Computed values

| crystal | symmetry | case | method | result |
|---|---|---|---|---|
| InAu2Sb | R-3m | +1.6% uniaxial strain along [1-100] | HSEsol | average volume per atom 22.1 Å3/atom |
| MgAuIn | F-43m | - | MS2 | density of states N(E) averaged over approximately E$_F$ ± 0.2 eV 0.385 states/eV per atom; mean magnitude of the group velocity on the Fermi surface 11.01 10⁵ m/s |
| ScGa$_4$AlAs$_6$ | P3m1 | - | PET-OMAD-S (machine-learned potential) | average volume per atom 23.5 Å3/atom |
| RbCdP | P6$_3$/mmc | - | DFT (LDA) | E$_{form}$ -0.36 eV atom⁻¹ |